Calculated properties

We ran transition-state theory on HSE06-D3(BJ)//r²SCAN+rVV10 on the reaction O-H* + SiH3(NiPr2) → O-SiH3* + HNiPr2 (first ligand exchange) on Si(100)-2×1 saturated with coadsorbed OH and H (one pair per dimer, all OH on one side of the row) (simulation cell of area 1.18 nm²) (remark: r2SCAN+rVV10 missed its lab check on barriers) and found that its log10 of the rate constant of crossing the barrier in s⁻¹ (from the adsorbed state, 100 °C) is 6.5, its log10 of the rate constant of crossing the barrier in s⁻¹ (from the adsorbed state, 200 °C) is 7.7, its log10 of the rate constant of crossing the barrier in s⁻¹ (from the adsorbed state, 300 °C) is 8.5 and its log10 of the rate constant of crossing the barrier in s⁻¹ (from the adsorbed state, 400 °C) is 9.0.